DFT results

According to r2SCAN on r2SCAN+rVV10 geometries, a surface Zn atom (bonded to 3 F and O, and to Cl of the adsorbate; 1.4 Å below the adsorbate-free surface's top heavy atom) beside reacted AlCl3 (split into AlCl2 (on F and O) and Cl (on Zn)) on fluorinated wurtzite ZnO(10-10), with 11.9 F per nm² (coverage 0.75 per nm²) (remark: the surface is metastable, as it has a lower form; other products may be lower) has a net Bader charge of the zinc atom in the ground state of 1.38 e and a final-state Bader charge of Zn, including the core-hole charge of 1.97 e.